DFT results

1. non-crystalline Ga2O3, O atom (neighbours Ga at 1.85 Å (which has 4 O), Ga at 1.92 Å (3 O), Ga at 1.92 Å (5 O); 3.23 Å from the defect) at an O vacancy (charge +1; the missing O was bonded to 2 Ga; nearest metals Ga at 1.7 Å, Ga at 1.9 Å, Ga at 3.0 Å, Ga at 3.5 Å and Ga at 3.6 Å): HSE06 on r2SCAN geometries (remark: a learned potential made the glass; this form is never the stable one in HSE06) s contribution to the local spin moment in the PAW sphere 0.008 electrons, p spin population ρp inside the atom's PAW sphere 0.055 electrons
2. [MoO3(C2H3NO2)]2− in water, distorted trigonal bipyramidal, singlet, ligand bound by 1 O on N and 1 carbonyl O; ligand, in any protonation state: acetohydroxamate: B3LYP-D4/C-PCM with no outer waters bond length from Mo to the ligand's O on N 2.025 Å, bond length from Mo to the ligand's carbonyl O 2.176 Å, Mo–O(oxo) bond distance 1.755 angstrom
3. benzaldehyde adsorbed on bare TiN(100), coverage 0.86 per nm², intact: rev-vdW-DF2 (remark: the same calculation in r2SCAN+rVV10 missed its lab check) Ead (negative values indicate attraction to the surface) -1.87 eV
4. amorphous Al2O3 with 7.2 OH per nm², reaction acetone → acetone* (bound by its C and its O), 1.11 nm² cell: r2SCAN+rVV10 (remark: one patch of a glass that a learned potential made; the slab has a lower form) C–O separation at the saddle point for the bond that forms 1.92 angstrom, O–Al separation at the saddle point for the bond that forms 1.94 angstrom, lower bound for the imaginary normal-mode frequency of the first-order saddle point 184 cm⁻¹, zero-point correction to the TS energy referenced to the separated reactants 0.09 eV
5. Ir(111) with adsorbed Ir(CH2CHCH2)(CO)3: rev-vdW-DF2 (remark: this method missed its lab check; a bond is so stretched that an adsorbate may be little more than its pieces; a ligand is bound by another atom than usual; some starts fell apart, so it may be short-lived) adsorption energy, with more negative values meaning stronger binding -3.91 eV, formation energy ΔEf with respect to solid iridium and gaseous CH4, H2O and H2 5.79 eV
6. one rhenium atom on free-standing monolayer 1H-TaS2 with one tantalum vacancy: r2SCAN+rVV10 on rev-vdW-DF2 geometries (remark: this method missed its lab check; the top is a crossing of two electronic states; a second code binds it more weakly; noisy, as this method makes the sheet falsely magnetic) energy at the top of the pass-through barrier, relative to the atom far from the sheet -6.82 eV
7. a-In–Ga–Zn–O with cation ratio In:Ga:Zn = 2:1:2, O atom (bonded to 1 Ga and 3 Zn at 1.91 to 2.05 Å), quenched structure 2, no defects: HSE06 on r2SCAN geometries (remark: such values missed their lab check; a learned potential made the glass) NQCC C_Q for ¹⁷O -1.40 MHz
8. Cu segregated at the Σ9 (114)[1-10] symmetric tilt grain boundary in bcc Mo, substitutional at a Mo site 1.9 Å from the GB plane, one solute per 0.84 nm²: DFT (r2SCAN) (remark: this method missed its lab check) energy change on moving the solute from a substitutional site in bulk Mo to the segregation site -0.33 eV
9. coincidence interface of Cu(111) with Ru(0001), coincidence lattice with 13:12 surface cells, θ = 16.1°, ε(Ru) = -2.7%, -2.7%: DFT (r2SCAN) (remark: not checked against measurements; an idealized interface) W_sep for cleavage within the Cu, interfacial Cu layer left on the interface 3.22 J/m²
10. gaseous FeBr2(CO)4, name: dibromotetracarbonyliron: binary-encounter-Bethe (BEB) theory on Hartree-Fock orbitals with an ωB97M-V threshold (remark: not checked against measurements; Hartree-Fock's electronic state may differ from DFT's) kiz (Maxwellian, Te = 2 eV) 1.1e-15 m³/s, kiz (Maxwellian, Te = 3 eV) 6.9e-15 m³/s, kiz (Maxwellian, Te = 5 eV) 3.6e-14 m³/s, kiz (Maxwellian, Te = 10 eV) 1.6e-13 m³/s
11. SiBr2(ads) on Si-terminated WSi2(112), tetragonal phase: rev-vdW-DF2 (remark: this method missed its lab check) adsorption energy, with more negative values meaning stronger binding -2.28 eV, formation energy relative to HBr(g), SiH4(g) and H2(g) -2.50 eV
12. a-In–Ga–Zn–O with cation ratio In:Ga:Zn = 5:1:3, Zn atom (bonded to 4 O; 3.78 Å from the defect) at an O vacancy (charge +2; the missing O was bonded to 2 In and 1 Zn; nearest metals Zn at 2.2 Å, In at 2.3 Å, In at 2.7 Å, Zn at 3.2 Å and In at 3.3 Å): DFT (r2SCAN) (remark: such values missed their lab check; a learned potential made the glass) nuclear quadrupole coupling constant C_Q of ⁶⁷Zn 20.8 MHz, electric-field-gradient (EFG) asymmetry η 0.76
13. amorphous InGaZnO4, O atom (bonded to 1 In and 2 Ga; 2.83 Å from the defect) at an O vacancy (charge 0; the missing O was bonded to 3 In and 1 Ga; nearest metals In at 1.5 Å, In at 2.1 Å, Ga at 2.5 Å, In at 2.8 Å and Ga at 3.5 Å): HSE06 on r2SCAN geometries (remark: such values missed their lab check; a learned potential made the glass) NQCC C_Q for ¹⁷O 5.40 MHz
14. diffusion of the Co self-interstitial along the coincidence interface of Si-terminated CoSi2(111) with Ta-terminated WC-type TaN(0001), 7:12 lattice match, 10.9° rotation, strains of -2.2% and -2.2% in TaN: RPBE (remark: the same calculation in r2SCAN missed its lab check; an idealized interface; may depend on the cell's width) defect segregation energy with respect to bulk CoSi2 (negative = bound) -0.06 eV
15. elemental rhodium in Fm-3m, rhodium interstitial at the 60-degree dislocation with a 1/2⟨110⟩ Burgers vector, 1/2⟨110⟩(111) slip system, dislocation line along ⟨110⟩, one defect every 8.0 Å along the dislocation: RPBE on PBEsol geometries (remark: the same calculation in r2SCAN missed its lab check in other metals; may not be converged with the cell's size) dislocation binding energy Eb (Eb > 0 means attraction) 3.86 eV
16. the reaction AlCpCl* → AlCl* + (Cp)* on Al/Ni-terminated NiAl(110): rev-vdW-DF2 (remark: this method puts whole depositions too far uphill) reaction energy E_rxn, non-interacting separate adsorbates 0.16 eV
17. an O vacancy holding one H in amorphous In-Zn oxide (In:Zn = 2:1), mean over sites: HSE06 + transition-state theory with r2SCAN prefactors (remark: a learned potential made the glass; not checked against measurements; in r2SCAN it would probably ionise first at some sites) log10 of the jump rate in Hz at 100 °C, lowest-barrier H hop between metal neighbours, charge state +1 -2.9, log10 of the jump rate in Hz at 250 °C, lowest-barrier H hop between metal neighbours, charge state +1 1.8, log10 of the jump rate in Hz at 400 °C, lowest-barrier H hop between metal neighbours, charge state +1 4.4
18. amorphous In-Ga-Zn oxide (In:Ga:Zn = 1:3:6), In atom (bonded to 5 O; to 6 O without the defect; 2.02 Å from the defect) at an O vacancy (charge +2; the missing O was bonded to 2 In, 1 Ga and 1 Zn; nearest metals In at 2.0 Å, Zn at 2.2 Å, Ga at 2.3 Å, In at 2.7 Å and Zn at 3.3 Å): DFT (r2SCAN) (remark: such values missed their lab check, which had only other elements; a learned potential made the glass; includes a lasting rearrangement of the glass) ¹¹⁵In quadrupolar coupling constant C_Q -358 MHz, electric-field-gradient (EFG) asymmetry η 0.12
19. interstitial B at the (211) twin boundary in C11b MoSi2, one solute atom per 0.85 nm²: DFT (PBEsol) (remark: not checked against measurements) Rice-Wang change in work of separation per solute atom, solute at its most stable site on either fracture surface (negative if embrittling) -0.95 eV
20. hexagonal gallium mononitride, pair made of H at an interstitial site and a P atom occupying a N lattice site (H_i–P_N), charge 0, spin 1/2, about Cs symmetry, nucleus: Ga with 3 N at 1.93 to 1.94 Å and 1 P at 2.27 Å, 3.95 Å from the atom with the most spin: hybrid DFT (HSE06) (remark: this charge is never the stable one; the isotropic part lacks core polarization) isotropic hyperfine parameter a(⁶⁹Ga) 671 MHz, Ga-69 dipolar hyperfine constant A_dip (A∥ = A_iso + 2A_dip) 47.9 MHz
21. gaseous TiCl4(OMe2), name: tetrachloro(dimethyl ether)titanium: ωB97X-D3(BJ) q_Hirshfeld(Ti) 0.39 e, min. signed Hirshfeld charge on one Cl atom -0.16 e, most positive chlorine Hirshfeld atomic charge -0.14 e, Hirshfeld charge on the dimethyl ether ligand 0.18 e
22. AlN(0001) with 0.75 ML NH2 + 0.25 ML NH3 on the surface Al atoms, 3-hexyne adsorbed, cell footprint 1.00 nm²: ωB97M-V//r2SCAN+rVV10 (remark: not checked against measurements; the polar slab has an unscreened field) adsorption energy for molecular (undissociated) adsorption, negative if favourable -0.60 eV
23. bare wurtzite ZnO(10-10), reaction ZnCl2(N2H4)2* + 2 H* (on O) → Zn vacancy holding 2 H + ZnCl2(N2H4)2(g) at a top Zn atom (originally bonded to 3 O), 1.34 nm² cell: rev-vdW-DF2//r2SCAN+rVV10 (remark: not checked against measurements; a state may be metastable; the last uptake includes an O atom's return to its site) ΔE_des of the etch product 3.24 eV
24. dissociative electron ionisation of an isolated CHBrI molecule into CBrI⁺, atomic hydrogen and 2 outgoing electrons: B2GP-PLYP-D3(BJ)//ωB97X-D3(BJ) (remark: not checked against measurements) thermochemical threshold Eth(0 K) 12.10 eV